{"formula": "In2O3 (Ia-3) with Sb on 1.56% of the In sites (4.8×10²⁰ cm⁻³)", "case": "periodic array of neutral dopants, site beside 6 O, at the undoped r2SCAN lattice, no spin-orbit coupling", "xc": "DFT-r2SCAN", "remark": "not checked against measurements", "band velocity renormalization v/v_undoped at the Fermi surface (corrected for Brillouin-zone folding)": 1.02, "Bloch character of the unfolded band at the Fermi energy [%]": 93, "Sb character of the band at the Fermi surface [%]": 2.5, "projection of the pristine host band onto the atom the dopant replaces, at the Fermi surface [%]": 0.9}
{"formula": "Mg-doped InAlP2 (P-4m2, 3.12% of Al sites substituted, 3.4×10²⁰ cm⁻³)", "case": "atomically ordered alloy, neutral dopants on a regular lattice, r2SCAN cell of the dopant-free crystal, SOC off", "xc": "DFT-r2SCAN", "remark": "not checked against measurements", "band velocity renormalization v/v_undoped at the Fermi surface (corrected for Brillouin-zone folding)": 0.97, "Bloch character of the unfolded band at the Fermi energy [%]": 90, "Mg character of the band at the Fermi surface [%]": 0.3, "projection of the pristine host band onto the atom the dopant replaces, at the Fermi surface [%]": 0.2}
{"formula": "Al-doped ZnSe (F-43m, 6.25% of Zn sites substituted, 1.4×10²¹ cm⁻³)", "case": "neutral dopants in a periodic supercell, undoped r2SCAN lattice parameters, without SOC", "xc": "LAK on r2SCAN geometries", "remark": "not checked against measurements", "band velocity renormalization v/v_undoped at the Fermi surface (corrected for Brillouin-zone folding)": 0.99, "Bloch character of the unfolded band at the Fermi energy [%]": 96, "Al character of the band at the Fermi surface [%]": 6.0, "projection of the pristine host band onto the atom the dopant replaces, at the Fermi surface [%]": 3.6}
{"formula": "MgZnO2 (Pmc21) with 6.25% of the Mg sites occupied by Sb (1.3×10²¹ cm⁻³)", "case": "chemically ordered alloy, supercell of neutral dopants, lattice constants from undoped r2SCAN, m dopant site, SOC not included", "xc": "LAK on r2SCAN geometries", "remark": "not checked against measurements; another form is close in energy, and other methods may prefer it; the mass is rough, as the band is strongly mixed", "band velocity renormalization v/v_undoped at the Fermi surface (corrected for Brillouin-zone folding)": 0.73}
{"formula": "wz-CdSe (P6_3mc) with Ga substituting on 6.25% of the Cd sites, 1.1×10²¹ cm⁻³", "case": "periodic impurity array (q = 0), undoped r2SCAN+rVV10 latt. params., w/o SOC", "xc": "DFT-r2SCAN", "remark": "not checked against measurements; the mass is rough, as the band is strongly mixed", "band velocity renormalization v/v_undoped at the Fermi surface (corrected for Brillouin-zone folding)": 0.98}
{"formula": "ZnO:Ge (P6₃mc) with [Ge] = 8.8×10²⁰ cm⁻³ (2.08% of Zn sites)", "case": "ordered doping, neutral 3m-symmetry centers, lattice parameters constrained to undoped r2SCAN values, excluding spin-orbit coupling", "xc": "LAK on r2SCAN geometries", "remark": "not checked against measurements", "band velocity renormalization v/v_undoped at the Fermi surface (corrected for Brillouin-zone folding)": 0.99, "Bloch character of the unfolded band at the Fermi energy [%]": 93, "Ge character of the band at the Fermi surface [%]": 2.6, "projection of the pristine host band onto the atom the dopant replaces, at the Fermi surface [%]": 0.9}
{"formula": "Li-doped ZnSe (F-43m, 6.25% of Zn sites substituted, 1.4×10²¹ cm⁻³)", "case": "neutral dopants in a periodic supercell, undoped r2SCAN lattice parameters, without SOC", "xc": "DFT-r2SCAN", "remark": "not checked against measurements", "band velocity renormalization v/v_undoped at the Fermi surface (corrected for Brillouin-zone folding)": 0.94, "Bloch character of the unfolded band at the Fermi energy [%]": 92, "Li character of the band at the Fermi surface [%]": 0.9, "projection of the pristine host band onto the atom the dopant replaces, at the Fermi surface [%]": 1.4}
{"formula": "lead-doped Si3Ge (P-4m2) with [Pb_Ge] = 1.5×10²¹ cm⁻³ (12.5% of that sublattice)", "case": "atomically ordered alloy, neutral dopants on a regular lattice, r2SCAN cell of the dopant-free crystal, SOC off", "xc": "HSE06 on r2SCAN geometries", "remark": "not checked against measurements", "conduction electron group velocity as a fraction of the undoped band's at the filling level for one electron per dopant atom, corrected for folding by the dopant superlattice": 1.02, "unfolded conduction band (CB) weight at the Fermi level for an electron density equal to the dopant density [%]": 97, "contribution of lead orbitals to the conduction band at the hypothetical Fermi surface for one electron per dopant [%]": 5.8, "percentage contribution of the replaced atom to the undoped conduction band, at the level it would fill to if each dopant gave one electron [%]": 4.4}
{"formula": "C-doped BP (F-43m, 6.25% of B sites substituted, 2.7×10²¹ cm⁻³)", "case": "neutral dopants in a periodic supercell, undoped r2SCAN lattice parameters, without SOC", "xc": "DFT-r2SCAN", "remark": "not checked against measurements", "band velocity renormalization v/v_undoped at the Fermi surface (corrected for Brillouin-zone folding)": 0.97, "Bloch character of the unfolded band at the Fermi energy [%]": 81, "C character of the band at the Fermi surface [%]": 7.3, "projection of the pristine host band onto the atom the dopant replaces, at the Fermi surface [%]": 2.3}
{"formula": "Se-doped InGaZnO4 (R3m, 11.1% of Ga sites substituted, 1.4×10²¹ cm⁻³)", "case": "crystalline, Ga and Zn in distinct layers, ordered neutral dopants, lattice constants fixed at pristine r2SCAN values, dopant site symmetry m, SOC neglected", "xc": "DFT-r2SCAN", "remark": "not checked against measurements; another form is close in energy, and other methods may prefer it", "conduction electron group velocity as a fraction of the undoped band's at the filling level for one electron per dopant atom, corrected for folding by the dopant superlattice": 0.95, "unfolded conduction band (CB) weight at the Fermi level for an electron density equal to the dopant density [%]": 85, "contribution of selenium orbitals to the conduction band at the hypothetical Fermi surface for one electron per dopant [%]": 2.3, "percentage contribution of the replaced atom to the undoped conduction band, at the level it would fill to if each dopant gave one electron [%]": 1.8}
{"formula": "Ce-doped InGaZnO4 (R3m, 11.1% of In sites substituted, 1.4×10²¹ cm⁻³)", "case": "Ga and Zn on separate crystal planes, periodically arranged neutral dopants, cell fixed to the undoped r2SCAN one, spin-orbit interaction omitted", "xc": "DFT-r2SCAN", "remark": "not checked against measurements; dopant states pin the Fermi level, so the carrier count is an estimate", "band velocity relative to the undoped band's (corrected for the array's band folding, conduction band, at the level that 0.5 electrons per dopant would reach)": 0.97, "spectral weight kept by the unfolded band (conduction band, at the level that 0.5 electrons per dopant would reach) [%]": 88, "share of the band on Ce (conduction band, at the level that 0.5 electrons per dopant would reach) [%]": 4.8, "share of the band on the replaced atom before doping (conduction band, at the level that 0.5 electrons per dopant would reach) [%]": 3.0}
{"formula": "AlSb (F-43m) with Si on 1.56% of the Sb sites (2.7×10²⁰ cm⁻³)", "case": "periodic array of neutral dopants, at the undoped r2SCAN+rVV10 lattice, no spin-orbit coupling", "xc": "TASK on r2SCAN geometries", "remark": "not checked against measurements", "band velocity renormalization v/v_undoped at the Fermi surface (corrected for Brillouin-zone folding)": 0.99, "Bloch character of the unfolded band at the Fermi energy [%]": 98, "Si character of the band at the Fermi surface [%]": 1.7, "projection of the pristine host band onto the atom the dopant replaces, at the Fermi surface [%]": 1.4}
{"formula": "SiGe (F-43m) at a substitutional Be doping level of 3.7×10²⁰ cm⁻³ (Si-site dopant fraction x = 1.56%)", "case": "atomically ordered alloy, neutral dopants on a regular lattice, r2SCAN cell of the dopant-free crystal, SOC off", "xc": "TASK on r2SCAN geometries", "remark": "not checked against measurements", "band velocity renormalization v/v_undoped at the Fermi surface (corrected for Brillouin-zone folding)": 0.96, "Bloch character of the unfolded band at the Fermi energy [%]": 75, "Be character of the band at the Fermi surface [%]": 3.3, "projection of the pristine host band onto the atom the dopant replaces, at the Fermi surface [%]": 0.6}
{"formula": "AlSb (F-43m) with Sn on 1.56% of the Al sites (2.7×10²⁰ cm⁻³)", "case": "periodic array of neutral dopants, at the undoped r2SCAN+rVV10 lattice, no spin-orbit coupling", "xc": "TASK on r2SCAN geometries", "remark": "not checked against measurements", "conduction electron group velocity as a fraction of the undoped band's at the filling level for one electron per dopant atom, corrected for folding by the dopant superlattice": 0.98, "unfolded conduction band (CB) weight at the Fermi level for an electron density equal to the dopant density [%]": 90, "contribution of tin orbitals to the conduction band at the hypothetical Fermi surface for one electron per dopant [%]": 2.5, "percentage contribution of the replaced atom to the undoped conduction band, at the level it would fill to if each dopant gave one electron [%]": 0.6}
{"formula": "anatase TiO2:Ge (I41/amd) with Ge_Ti on 1.56% of Ti sites, 4.6×10²⁰ cm⁻³", "case": "neutral dopants in a periodic supercell, undoped r2SCAN lattice parameters, without SOC", "xc": "TASK on r2SCAN geometries", "remark": "not checked against measurements", "conduction electron group velocity as a fraction of the undoped band's at the filling level for one electron per dopant atom, corrected for folding by the dopant superlattice": 0.98, "unfolded conduction band (CB) weight at the Fermi level for an electron density equal to the dopant density [%]": 97, "contribution of germanium orbitals to the conduction band at the hypothetical Fermi surface for one electron per dopant [%]": 0.0, "percentage contribution of the replaced atom to the undoped conduction band, at the level it would fill to if each dopant gave one electron [%]": 1.5}
{"formula": "ZnO:Cd (P6₃mc) with [Cd] = 5.9×10²⁰ cm⁻³ (1.39% of Zn sites)", "case": "neutral dopants in a periodic supercell, undoped r2SCAN lattice parameters, without SOC", "xc": "LAK on r2SCAN geometries", "remark": "not checked against measurements", "conduction electron group velocity as a fraction of the undoped band's at the filling level for one electron per dopant atom, corrected for folding by the dopant superlattice": 1, "unfolded conduction band (CB) weight at the Fermi level for an electron density equal to the dopant density [%]": 99, "contribution of cadmium orbitals to the conduction band at the hypothetical Fermi surface for one electron per dopant [%]": 1.8, "percentage contribution of the replaced atom to the undoped conduction band, at the level it would fill to if each dopant gave one electron [%]": 0.7}
{"formula": "3C-SiC (F-43m) with S on 3.12% of the C sites (1.5×10²¹ cm⁻³)", "case": "periodic array of neutral dopants, at the undoped r2SCAN lattice, no spin-orbit coupling", "xc": "DFT-r2SCAN", "remark": "not checked against measurements; the mass is rough, as the band is strongly mixed", "band velocity renormalization v/v_undoped at the Fermi surface (corrected for Brillouin-zone folding)": 0.99}
{"formula": "selenium-doped GaAlAs2 (P-4m2) with [Se_As] = 1.4×10²¹ cm⁻³ (6.25% of that sublattice)", "case": "atomically ordered alloy, neutral dopants on a regular lattice, r2SCAN cell of the dopant-free crystal, SOC off", "xc": "DFT-r2SCAN", "remark": "not checked against measurements", "band velocity renormalization v/v_undoped at the Fermi surface (corrected for Brillouin-zone folding)": 0.97, "Bloch character of the unfolded band at the Fermi energy [%]": 95, "Se character of the band at the Fermi surface [%]": 4.3, "projection of the pristine host band onto the atom the dopant replaces, at the Fermi surface [%]": 2.5}
{"formula": "Al-doped Si3Ge (P-4m2, 0.521% of Si sites substituted, 1.9×10²⁰ cm⁻³)", "case": "ordered alloy, neutral dopant supercell, mm2 site bonded to 2 Si and 2 Ge, cell not relaxed after doping (undoped r2SCAN lattice), no spin-orbit", "xc": "LAK on r2SCAN geometries", "remark": "not checked against measurements; another form is close in energy, and other methods may prefer it", "band velocity renormalization v/v_undoped at the Fermi surface (corrected for Brillouin-zone folding)": 0.97, "Bloch character of the unfolded band at the Fermi energy [%]": 78, "Al character of the band at the Fermi surface [%]": 2.0, "projection of the pristine host band onto the atom the dopant replaces, at the Fermi surface [%]": 0.3}
{"formula": "AlAs (F-43m) at a substitutional Ge doping level of 6.8×10²⁰ cm⁻³ (As-site dopant fraction x = 3.12%)", "case": "neutral dopants in a periodic supercell, undoped r2SCAN lattice parameters, without SOC", "xc": "TASK on r2SCAN geometries", "remark": "not checked against measurements; the mass is rough, as the band is strongly mixed", "band velocity renormalization v/v_undoped at the Fermi surface (corrected for Brillouin-zone folding)": 0.99}
{"formula": "cubic ZnS:Al (F-43m) with Al_Zn on 1.56% of Zn sites, 4.0×10²⁰ cm⁻³", "case": "neutral dopants in a periodic supercell, undoped r2SCAN lattice parameters, without SOC", "xc": "LAK on r2SCAN geometries", "remark": "not checked against measurements", "band velocity renormalization v/v_undoped at the Fermi surface (corrected for Brillouin-zone folding)": 0.99, "Bloch character of the unfolded band at the Fermi energy [%]": 98, "Al character of the band at the Fermi surface [%]": 1.4, "projection of the pristine host band onto the atom the dopant replaces, at the Fermi surface [%]": 0.7}
{"formula": "Ce-substituted α-Ga2O3 (R-3c) ([Ce] = 1.3×10²¹ cm⁻³, 3.12% of Ga sites)", "case": "neutral dopants in a periodic supercell, undoped r2SCAN lattice parameters, without SOC", "xc": "DFT-r2SCAN", "remark": "not checked against measurements; dopant states pin the Fermi level, so the carrier count is an estimate", "conduction electron group velocity as a fraction of the undoped band's at the filling level for one electron per dopant atom, corrected for folding by the dopant superlattice": 0.97, "unfolded conduction band (CB) weight at the Fermi level for an electron density equal to the dopant density [%]": 89, "contribution of cerium orbitals to the conduction band at the hypothetical Fermi surface for one electron per dopant [%]": 3.6, "percentage contribution of the replaced atom to the undoped conduction band, at the level it would fill to if each dopant gave one electron [%]": 1.6}
{"formula": "InSb (F-43m) at a substitutional Se doping level of 4.5×10²⁰ cm⁻³ (Sb-site dopant fraction x = 3.12%)", "case": "periodic impurity array (q = 0), undoped r2SCAN+rVV10 latt. params., w/o SOC", "xc": "LAK on r2SCAN geometries", "remark": "not checked against measurements", "band velocity renormalization v/v_undoped at the Fermi surface (corrected for Brillouin-zone folding)": 1.04, "Bloch character of the unfolded band at the Fermi energy [%]": 93, "Se character of the band at the Fermi surface [%]": 3.6, "projection of the pristine host band onto the atom the dopant replaces, at the Fermi surface [%]": 1.5}
{"formula": "substitutionally Br-doped HfS2 (P-3m1, 5.56% of S sites, 1.7×10²¹ cm⁻³)", "case": "layered crystal in bulk form, neutral dopant superlattice, r2SCAN+rVV10 cell parameters of the undoped host, SOC excluded", "xc": "TASK on r2SCAN+rVV10 geometries", "remark": "not checked against measurements", "band velocity renormalization v/v_undoped at the Fermi surface (corrected for Brillouin-zone folding)": 0.95, "Bloch character of the unfolded band at the Fermi energy [%]": 95, "Br character of the band at the Fermi surface [%]": 0.7, "projection of the pristine host band onto the atom the dopant replaces, at the Fermi surface [%]": 1.4}
{"formula": "CdTe (F-43m) with N on 6.25% of the Te sites (9.0×10²⁰ cm⁻³)", "case": "periodic array of neutral dopants, at the undoped r2SCAN+rVV10 lattice, no spin-orbit coupling", "xc": "HSE06 on r2SCAN geometries", "remark": "not checked against measurements", "band velocity renormalization v/v_undoped at the Fermi surface (corrected for Brillouin-zone folding)": 0.92, "Bloch character of the unfolded band at the Fermi energy [%]": 89, "N character of the band at the Fermi surface [%]": 2.4, "projection of the pristine host band onto the atom the dopant replaces, at the Fermi surface [%]": 5.3}
{"formula": "monoclinic β-Ga2O3 (C2/m) with 8.33% of the Ga atoms replaced by P (3.2×10²¹ cm⁻³)", "case": "uncharged dopants in a regular array, each next to 4 oxygen atoms, r2SCAN lattice as before doping, mirror-only site symmetry, SOC ignored", "xc": "DFT-r2SCAN", "remark": "not checked against measurements; another form is close in energy, and other methods may prefer it", "conduction electron group velocity as a fraction of the undoped band's at the filling level for one electron per dopant atom, corrected for folding by the dopant superlattice": 0.92, "unfolded conduction band (CB) weight at the Fermi level for an electron density equal to the dopant density [%]": 81, "contribution of phosphorus orbitals to the conduction band at the hypothetical Fermi surface for one electron per dopant [%]": 2.9, "percentage contribution of the replaced atom to the undoped conduction band, at the level it would fill to if each dopant gave one electron [%]": 3.6}
{"formula": "BP (F-43m) at a substitutional C doping level of 6.7×10²⁰ cm⁻³ (B-site dopant fraction x = 1.56%)", "case": "neutral dopants in a periodic supercell, undoped r2SCAN lattice parameters, without SOC", "xc": "LAK on r2SCAN geometries", "remark": "not checked against measurements; the mass is rough, as the band is strongly mixed", "band velocity renormalization v/v_undoped at the Fermi surface (corrected for Brillouin-zone folding)": 0.99}
{"formula": "Ge (Fd-3m) with Pb on 0.781% of the Ge sites (3.4×10²⁰ cm⁻³)", "case": "periodic array of neutral dopants, at the undoped r2SCAN lattice, no spin-orbit coupling, conduction band edge taken at L", "xc": "HSE06 on r2SCAN geometries", "remark": "not checked against measurements", "conduction electron group velocity as a fraction of the undoped band's at the filling level for one electron per dopant atom, corrected for folding by the dopant superlattice": 1, "unfolded conduction band (CB) weight at the Fermi level for an electron density equal to the dopant density [%]": 99, "contribution of lead orbitals to the conduction band at the hypothetical Fermi surface for one electron per dopant [%]": 0.5, "percentage contribution of the replaced atom to the undoped conduction band, at the level it would fill to if each dopant gave one electron [%]": 0.8}
{"formula": "AlP (F-43m) at a substitutional Mg doping level of 7.6×10²⁰ cm⁻³ (Al-site dopant fraction x = 3.12%)", "case": "neutral dopants in a periodic supercell, undoped r2SCAN lattice parameters, without SOC", "xc": "HSE06 on r2SCAN geometries", "remark": "not checked against measurements", "band velocity renormalization v/v_undoped at the Fermi surface (corrected for Brillouin-zone folding)": 0.94, "Bloch character of the unfolded band at the Fermi energy [%]": 80, "Mg character of the band at the Fermi surface [%]": 1.3, "projection of the pristine host band onto the atom the dopant replaces, at the Fermi surface [%]": 0.5}
{"formula": "MgZnO2 (Pmc21) with W on 3.12% of the Mg sites (6.6×10²⁰ cm⁻³)", "case": "ordered alloy, periodic array of neutral dopants, at the undoped r2SCAN lattice, site symmetry m, no spin-orbit coupling", "xc": "TASK on r2SCAN geometries", "remark": "not checked against measurements; another form is close in energy, and other methods may prefer it", "band velocity renormalization v/v_undoped at the Fermi surface (corrected for Brillouin-zone folding)": 0.93, "Bloch character of the unfolded band at the Fermi energy [%]": 86, "W character of the band at the Fermi surface [%]": 7.7, "projection of the pristine host band onto the atom the dopant replaces, at the Fermi surface [%]": 0.3}
{"formula": "Sb-substituted α-Ga2O3 (R-3c) ([Sb] = 1.3×10²¹ cm⁻³, 3.12% of Ga sites)", "case": "neutral dopants in a periodic supercell, undoped r2SCAN lattice parameters, without SOC", "xc": "TASK on r2SCAN geometries", "remark": "not checked against measurements", "conduction electron group velocity as a fraction of the undoped band's at the filling level for one electron per dopant atom, corrected for folding by the dopant superlattice": 0.94, "unfolded conduction band (CB) weight at the Fermi level for an electron density equal to the dopant density [%]": 88, "contribution of antimony orbitals to the conduction band at the hypothetical Fermi surface for one electron per dopant [%]": 2.1, "percentage contribution of the replaced atom to the undoped conduction band, at the level it would fill to if each dopant gave one electron [%]": 1.7}
{"formula": "Mg-doped AlAs (F-43m, 6.25% of Al sites substituted, 1.4×10²¹ cm⁻³)", "case": "neutral dopants in a periodic supercell, undoped r2SCAN lattice parameters, without SOC", "xc": "TASK on r2SCAN geometries", "remark": "not checked against measurements", "band velocity renormalization v/v_undoped at the Fermi surface (corrected for Brillouin-zone folding)": 0.92, "Bloch character of the unfolded band at the Fermi energy [%]": 76, "Mg character of the band at the Fermi surface [%]": 1.4, "projection of the pristine host band onto the atom the dopant replaces, at the Fermi surface [%]": 1.0}